First-principles data

At the G0W0@ωB97X-D3(BJ)//ωB97X-D3(BJ) level, gaseous Hf(NEtMe) (name: (ethylmethylamido)hafnium) (remark: not checked against measurements) shows a binding energy of occupied level 13, counted from the highest, with levels of like energy grouped of 19.3 eV, a binding energy of occupied level 14, counted from the highest, with levels of like energy grouped of 21.8 eV, a binding energy of occupied level 15, counted from the highest, with levels of like energy grouped of 24.0 eV, a binding energy of occupied level 16, counted from the highest, with levels of like energy grouped of 27.3 eV and a binding energy of occupied level 17, counted from the highest, with levels of like energy grouped of 39.6 eV. According to G0W0@ωB97X-D3(BJ)//ωB97X-D3(BJ), gaseous Co(NO) (name: nitrosylcobalt) (remark: not checked against measurements; a ground state's spin is unsure; spin-contaminated; lacks the spin-orbit correction) has a binding energy of occupied level 13, counted from the highest, with levels of like energy grouped of 15.8 eV, a binding energy of occupied level 14, counted from the highest, with levels of like energy grouped of 15.8 eV, a binding energy of occupied level 15, counted from the highest, with levels of like energy grouped of 16.4 eV, a binding energy of occupied level 16, counted from the highest, with levels of like energy grouped of 20.0 eV, a binding energy of occupied level 17, counted from the highest, with levels of like energy grouped of 21.9 eV and a binding energy of occupied level 18, counted from the highest, with levels of like energy grouped of 33.5 eV. At the G0W0@ωB97X-D3(BJ)//ωB97X-D3(BJ) level, gaseous Ru(chd)(CO)2 (name: dicarbonyl(1,3-cyclohexadiene)ruthenium) (remark: not checked against measurements) shows a binding energy of occupied level 13, counted from the highest, with levels of like energy grouped of 15.8 eV, a binding energy of occupied level 14, counted from the highest, with levels of like energy grouped of 16.6 eV, a binding energy of occupied level 15, counted from the highest, with levels of like energy grouped of 17.3 eV, a binding energy of occupied level 16, counted from the highest, with levels of like energy grouped of 18.4 eV, a binding energy of occupied level 17, counted from the highest, with levels of like energy grouped of 19.9 eV and a binding energy of occupied level 18, counted from the highest, with levels of like energy grouped of 23.3 eV. At the G0W0@ωB97X-D3(BJ)//ωB97X-D3(BJ) level, gaseous P(OH)(OiPr)2 (name: hydroxydiisopropoxyphosphine) shows a binding energy of occupied level 13, counted from the highest, with levels of like energy grouped of 14.6 eV, a binding energy of occupied level 14, counted from the highest, with levels of like energy grouped of 15.1 eV, a binding energy of occupied level 15, counted from the highest, with levels of like energy grouped of 15.8 eV, a binding energy of occupied level 16, counted from the highest, with levels of like energy grouped of 17.3 eV, a binding energy of occupied level 17, counted from the highest, with levels of like energy grouped of 17.9 eV and a binding energy of occupied level 18, counted from the highest, with levels of like energy grouped of 19.3 eV. According to G0W0@ωB97X-D3(BJ)//ωB97X-D3(BJ), gaseous MoOCl(NH2) (name: amidochlorooxomolybdenum) (remark: not checked against measurements; a ground state's spin is unsure) has a binding energy of occupied level 13, counted from the highest, with levels of like energy grouped of 17.2 eV, a binding energy of occupied level 14, counted from the highest, with levels of like energy grouped of 24.2 eV, a binding energy of occupied level 15, counted from the highest, with levels of like energy grouped of 26.7 eV and a binding energy of occupied level 16, counted from the highest, with levels of like energy grouped of 28.3 eV. According to G0W0@ωB97X-D3(BJ)//ωB97X-D3(BJ), gaseous Ge(dmamp)2 (name: bis(1-dimethylamino-2-methyl-2-propoxo)germanium) has a binding energy of occupied level 13, counted from the highest, with levels of like energy grouped of 13.5 eV, a binding energy of occupied level 14, counted from the highest, with levels of like energy grouped of 13.8 eV, a binding energy of occupied level 15, counted from the highest, with levels of like energy grouped of 14.2 eV, a binding energy of occupied level 16, counted from the highest, with levels of like energy grouped of 14.6 eV, a binding energy of occupied level 17, counted from the highest, with levels of like energy grouped of 15.0 eV and a binding energy of occupied level 18, counted from the highest, with levels of like energy grouped of 16.0 eV. At the G0W0@ωB97X-D3(BJ)//ωB97X-D3(BJ) level, gaseous Ru(CO)3(NH3) (name: amminetricarbonylruthenium) (remark: not checked against measurements) shows a binding energy of occupied level 13, counted from the highest, with levels of like energy grouped of 29.6 eV and a binding energy of occupied level 14, counted from the highest, with levels of like energy grouped of 33.8 eV. At the G0W0@ωB97X-D3(BJ)//ωB97X-D3(BJ) level, gaseous Ir(C5Me5)(C2H4) (name: (ethylene)(pentamethylcyclopentadienyl)iridium) (remark: not checked against measurements) shows a binding energy of occupied level 13, counted from the highest, with levels of like energy grouped of 13.9 eV, a binding energy of occupied level 14, counted from the highest, with levels of like energy grouped of 14.1 eV, a binding energy of occupied level 15, counted from the highest, with levels of like energy grouped of 14.7 eV, a binding energy of occupied level 16, counted from the highest, with levels of like energy grouped of 14.8 eV, a binding energy of occupied level 17, counted from the highest, with levels of like energy grouped of 15.3 eV and a binding energy of occupied level 18, counted from the highest, with levels of like energy grouped of 15.7 eV. According to G0W0@ωB97X-D3(BJ)//ωB97X-D3(BJ), gaseous WCl3Br (name: bromotrichlorotungsten) (remark: not checked against measurements) has a binding energy of occupied level 13, counted from the highest, with levels of like energy grouped of 24.4 eV, a binding energy of occupied level 14, counted from the highest, with levels of like energy grouped of 25.2 eV and a binding energy of occupied level 15, counted from the highest, with levels of like energy grouped of 25.5 eV. According to G0W0@ωB97X-D3(BJ)//ωB97X-D3(BJ), gaseous MoO2Cl(NH2) (name: amidochlorodioxomolybdenum) (remark: not checked against measurements) has a binding energy of occupied level 13, counted from the highest, with levels of like energy grouped of 24.7 eV, a binding energy of occupied level 14, counted from the highest, with levels of like energy grouped of 27.5 eV and a binding energy of occupied level 15, counted from the highest, with levels of like energy grouped of 28.4 eV. At the G0W0@ωB97X-D3(BJ)//ωB97X-D3(BJ) level, gaseous In(NMe3) (name: (trimethylamine)indium) (remark: not checked against measurements) shows a binding energy of occupied level 13, counted from the highest, with levels of like energy grouped of 23.6 eV and a binding energy of occupied level 14, counted from the highest, with levels of like energy grouped of 29.3 eV. At the G0W0@ωB97X-D3(BJ)//ωB97X-D3(BJ) level, gaseous MoO(Me-amd)2 (name: bis(N,N'-dimethylacetamidinato)oxomolybdenum) (remark: not checked against measurements) shows a binding energy of occupied level 13, counted from the highest, with levels of like energy grouped of 14.1 eV, a binding energy of occupied level 14, counted from the highest, with levels of like energy grouped of 14.4 eV, a binding energy of occupied level 15, counted from the highest, with levels of like energy grouped of 14.6 eV, a binding energy of occupied level 16, counted from the highest, with levels of like energy grouped of 15.0 eV, a binding energy of occupied level 17, counted from the highest, with levels of like energy grouped of 15.7 eV and a binding energy of occupied level 18, counted from the highest, with levels of like energy grouped of 16.2 eV. At the G0W0@ωB97X-D3(BJ)//ωB97X-D3(BJ) level, gaseous Ge(vinyl)3 (name: trivinylgermanium) (remark: not checked against measurements) shows a binding energy of occupied level 13, counted from the highest, with levels of like energy grouped of 24.1 eV. According to G0W0@ωB97X-D3(BJ)//ωB97X-D3(BJ), gaseous CuCp(C2Me2) (name: (2-butyne)(cyclopentadienyl)copper) (remark: not checked against measurements) has a binding energy of occupied level 13, counted from the highest, with levels of like energy grouped of 15.2 eV, a binding energy of occupied level 14, counted from the highest, with levels of like energy grouped of 15.4 eV, a binding energy of occupied level 15, counted from the highest, with levels of like energy grouped of 16.7 eV, a binding energy of occupied level 16, counted from the highest, with levels of like energy grouped of 16.8 eV, a binding energy of occupied level 17, counted from the highest, with levels of like energy grouped of 17.2 eV and a binding energy of occupied level 18, counted from the highest, with levels of like energy grouped of 21.6 eV. At the G0W0@ωB97X-D3(BJ)//ωB97X-D3(BJ) level, gaseous PdCp(allyl) (name: (allyl)(cyclopentadienyl)palladium) (remark: not checked against measurements) shows a binding energy of occupied level 13, counted from the highest, with levels of like energy grouped of 14.0 eV, a binding energy of occupied level 14, counted from the highest, with levels of like energy grouped of 14.9 eV, a binding energy of occupied level 15, counted from the highest, with levels of like energy grouped of 16.5 eV, a binding energy of occupied level 16, counted from the highest, with levels of like energy grouped of 17.2 eV, a binding energy of occupied level 17, counted from the highest, with levels of like energy grouped of 17.6 eV and a binding energy of occupied level 18, counted from the highest, with levels of like energy grouped of 18.8 eV.